DFT results

Mn3Si (space group I4/mmm, no. 139) by r²SCAN → B_0 151 GPa
InAlP2 (space group Pmn21) by r2SCANh → heat of formation -0.57 eV/atom